Calculated properties

optB88-vdW//rev-vdW-DF2 predicts that the reaction cymene* → cyclo[C(C(CH3)2)CHCHC(CH3)CHCH]* + H* on Ru(0001) (cymene: p-cymene) (remark: the same calculation in rev-vdW-DF2 missed its lab check) has an activation barrier relative to the adsorbed reactant of 0.17 eV and an apparent activation energy relative to the gas-phase reactant of -2.35 eV.
r2SCAN+rVV10//rev-vdW-DF2 gives the decomposition of surface-bound C2H2 to 2 surface-bound CH fragments on the Mo(110) facet (remark: the same calculation in rev-vdW-DF2 missed its lab check) an activation barrier relative to the adsorbed reactant of 1.07 eV and an apparent activation energy relative to the gas-phase reactant of -3.40 eV.